α-Al2O3, Zr_{Al}–F_{O}, charge -1, spin 1/2, about C1 symmetry, nucleus: O with 4 Al at 1.86 to 1.99 Å, 3.27 Å from the atom with the most spin
functional: DD-PBE0 on HSE06 geometries
isotropic hyperfine parameter a for ¹⁷O: -22.0 MHz
¹⁷O dipolar hyperfine coupling T (A∥ = a_iso + 2T): -2.34 MHz
C_Q(¹⁷O): 2.39 MHz
net spin within the atom's Voronoi cell: 0.025 electrons